Calculated properties

ordered Cd₀.₅Mg₀.₅Se in P3m1, +1.2% [112̄0]/[11̄00] shear strain by LAK → computed minimum direct band gap 2.119 eV
BiInSSe₂ in P3m1 by r2SCAN+rVV10 → ρ 6.470 g/cm^3, nearest-neighbor distance averaged over all atoms 2.760 Å, unit cell dimension a 3.996 Å, c 9.535 Å, average nearest-neighbor distance at the 6-coordinate Bi site 2.903 Å
C2MgN2Se2 in P21/c by r2SCAN+D3(BJ)-ATM → hole eff. mass (directional harmonic avg.) 1.424 m0
Zn₂BaRb₂S₄ in P1̄, P1̄ ordered phase, 50% dissimilar pairs by BLYP (remark: doubtful: it includes the strain energy of another functional's geometry) → formation energy per atom -1.35 eV per atom
Zn9Ni2Au in P4/mmm by MACE-MPA-0 (machine-learned potential) → G_Hill 32.94 GPa, Hill Young's modulus EH 89.28 GPa, elastic modulus C11 136.7 GPa, elastic modulus C12 89.33 GPa, elastic modulus C13 87.51 GPa, elastic modulus C33 124.3 GPa
Pt₄HfTe₁₀ in C2/m, pressure: 3 GPa by r2SCAN+D3(BJ) → unit cell dimension a 22.98 Å, lattice constant b 3.984 Å, c 8.773 Å, ρ 9.916 g/cm^3, nearest-neighbor distance averaged over all atoms 2.698 Å, average nearest-neighbor distance at the 6-coordinate Hf site 2.821 Å
Bi2InS4I in C2/m, +1.5% biaxial strain in the (001) plane by TASK → computed bandgap energy 2.10 eV
Co₃MoW₂ in Pmm2 by PET-OMat-S (machine-learned potential) → lowest optical phonon frequency at Γ (imaginary shown as negative) 61.02 cm-1
ZnCd₃SeTe₃ in P3m1 by Stillinger-Weber (force field) → G_Hill 22.17 GPa, Hill Young's modulus EH 57.64 GPa, elastic modulus C11 81.88 GPa, elastic modulus C12 34.59 GPa, elastic modulus C13 29.87 GPa, elastic modulus C33 79.66 GPa
boron monoselenide in R3̄m, pressure: 3 GPa by HSE06+D3 → computed minimum direct band gap 3.888 eV, hole eff. mass (directional harmonic avg.) 0.452 m0
C₅H₁₃Cl₃N₂Zn in P2₁, pressure: 2 GPa by rVV10 → hole eff. mass (directional harmonic avg.) 2.828 m0
MgLaIrGe2 in F222, F222 order by MACE-MPA-0 (machine-learned potential) → bulk modulus K 90 GPa
In₃Y₃Se₂S₄ in P1 by PBEsol → atomic volume 25.6 Å^3/atom
In₃As₂Sb in Immm, +1% (001) biaxial strain by PBEsol → N(E) within ~0.2 eV of EF 0.554 states/eV per atom, E(ε) − E(0) 1.220 meV per atom, mean biaxial stress (tension positive) 0.790 GPa
NiIr₂Ru₅ in R3̄m by MACE-MPA-0 (machine-learned potential) → formation energy per atom 0.35 eV per atom
PbInScCl₆ in P312, uniaxially strained by +1.5% along [0001] by PBEsol → atomic volume 30.9 Å^3/atom
V4S5Se2Te in P3m1 by r2SCAN+D3(BJ) → N(E) within ~0.4 eV of EF 0.329 states/eV per atom, spin polarisation of the electronic states near the Fermi level -23.08 %, highest spin magnetic moment among all atomic sites 1.070 μB
Sn₃Ir₄FeLa₂ in P4̄m2 by PET-OMat-S (machine-learned potential) (remark: without LO-TO splitting) → ω_max(Γ) 218 cm-1
PbFBr, isolated sheet, cell parameters taken from PbFI by HSE06 → nearest-neighbor distance averaged over all atoms 2.781 Å, vertical distance between the top and bottom atoms 5.491 Å, average nearest-neighbor distance at the 8-coordinate Br site 3.343 Å
PdNi2Co2In in P3m1 by SevenNet-l3i5 (machine-learned potential) (remark: without LO-TO splitting) → ω_max(Γ) 242 cm-1
CdSr₄S₅ in I4/m by HSE06 → atomic volume 26.1 Å^3/atom
NiFe₃ in P2/m by LDA (VWN) → net spin moment 1.98 μB per atom
černýite (copper cadmium tin sulfide), uniaxially strained by -0.5% along [110] by PET-OMat-S (machine-learned potential) → E(ε) − E(0) 0.121 meV per atom, σ (uniaxial, tension positive) -0.358 GPa
CdZrF6 in P-31c, -1.5% biaxial strain in the (0001) plane, other dimensions held by HSE06 → nearest-neighbor distance averaged over all atoms 2.041 Å, minimum first-shell coordination distance d_min of Cd 2.240 Å, distance from Cd to its farthest first-shell neighbor 2.240 Å